Simulation summary

| Formula | Symmetry | Method | Strain at the best match to Fe(001) that keeps its symmetry [%] | Smallest cell that fits Fe(001) within 2% [Å²] | Strain at the best simple match to Fe(001) [%] |
|---|---|---|---|---|---|
| Zn$_{2}$NiCo$_{2}$Se$_{5}$ | P-4m2, no. 115 | r2SCAN | 2.1 | 140 | 2.1 |